DFT results

Q: What does RPBE give for cluster of 3 Co atoms on Ag(111) (lowest-energy isomer identified, without surface reaction) (remark: the same calculation in r2SCAN+rVV10 missed its lab check)?
A: The energy gain per atom on clustering of isolated adatoms (positive if clustering is favorable) is 0.64 eV, the detachment energy of one atom to an isolated adatom is 1.22 eV, the energy per metal atom referenced to the bulk phase of the metal is 1.84 eV and the average binding energy per atom of the supported cluster, free-atom reference (positive = bound) is 2.51 eV.

Q: What does ωB97M-V//ωB97X-D3(BJ) give for dissociative electron attachment to gas-phase SiH2(OH) yielding H⁻ and SiH(OH) (remark: not checked against measurements)?
A: The thermodynamic energy threshold E_thr at 0 K is 1.46 eV.